{"compound": "a single Ir adatom at a close-packed step of W(110)", "method": "r2SCAN+rVV10", "remark": "the slab's magnetism may be an artefact", "distance to the nearest W atom (at the step's foot) [Å]": 2.44, "Bader charge (at the step's foot) [e]": -1.00, "magnitude of its Hirshfeld spin moment (at the step's foot) [μB]": 0.01}